Task: estimate the HSE06 on r2SCAN geometries result for crystalline BAs (F-43m) containing 6.25 C_B impurities per hundred B sites (2.3×10²¹ cm⁻³) (periodic dopants in the neutral charge state, lattice vectors of the r2SCAN-relaxed undoped host, spin-orbit effects omitted) (remark: this method missed its lab check; the band is ill-defined at some k-points).
Answer: optical effective mass of the electrons 0.420 m_e and unscreened plasma energy 2.74 eV

Q: What does LAK on r2SCAN geometries give for 3C-SiC (F-43m) with S on 3.12% of the C sites (1.5×10²¹ cm⁻³) (periodic array of neutral dopants, at the undoped r2SCAN lattice, no spin-orbit coupling) (remark: the same calculation in HSE06 missed its lab check; the mass is rough, as the band is strongly mixed)?
A: The optical effective mass of the electrons is 0.417 m_e and the unscreened plasma energy is 3.16 eV.

Q: What does TASK on r2SCAN geometries give for Zn2SnO4 (P4122) with 12.5% of the Zn sites occupied by Ga (3.1×10²¹ cm⁻³) (periodically repeated neutral dopants, site with 6 O neighbors and point symmetry 2, r2SCAN lattice constants of the pristine host, no SOC) (remark: the same calculation in HSE06 missed its lab check; another form is close in energy, and other methods may prefer it)?
A: The optical effective mass of the electrons is 0.618 m_e and the unscreened plasma energy is 2.63 eV.

Task: estimate the HSE06 on r2SCAN geometries result for c-ZnS:Al (F-43m) with Al_Zn on 6.25% of Zn sites, 1.6×10²¹ cm⁻³ (periodic dopants in the neutral charge state, lattice vectors of the r2SCAN-relaxed undoped host, spin-orbit effects omitted) (remark: this method missed its lab check; the sampled k-points may miss some valleys).
Answer: optical effective mass of the electrons 0.472 m_e and unscreened plasma energy 2.16 eV